According to r²SCAN+rVV10, Al₄C₂Ge (#160) (remark: doubtful: it includes the strain energy of another functional's geometry) has an E_form of 0.1 eV atom⁻¹.